HISS+SOC predicts that tetragonal Ta2W2Re intermetallic (I4mm, #107) has a mean atomic volume of 16.3 Å³/atom. r2SCAN gives monoclinic lutetium scandium gold oxide (LuScAu2O6) (P2/m, #10) (+1.5% biaxial strain in the (100) plane) a lattice constant a of 6.409 Å, a b-axis length of 3.276 Å, a c lattice constant of 6.701 Å, a mass per unit volume of 8.584 g/cm³, an average nearest-neighbor distance of 2.036 Å and a shortest bond length from O to its first coordination sphere of 1.969 Å. PET-OMAD-S (machine-learned potential) predicts that ScZrRhCu (F-43m) (at 12 GPa) (remark: without LO-TO splitting) has a top zone-centre optical mode of 259 cm⁻¹. r2SCAN gives hexagonal BaHOBr (P63mc, #186) a low-frequency dielectric constant of 6.8. PBEsol gives K2Al2Se3Te (C2) a softest optical mode frequency at q = 0 (negative if unstable) of 40.33 cm⁻¹, an average high-frequency dielectric constant of 5.010 and a n∞ (orientational average) of 2.238. HSE06 gives tetragonal indium tin antimonide (In4SnSb) (P4/mmm, #123) a calculated Eg of 0.00 eV. MACE-MPA-0 (machine-learned potential) predicts that rhombohedral sodium strontium lead bromide (Na2SrPbBr6) (R3, #146) has a formation enthalpy of -1.70 eV per atom. PBEsol predicts that orthorhombic AgCu2Al intermetallic (Ama2, #40) has a formation enthalpy of -0.10 eV per atom.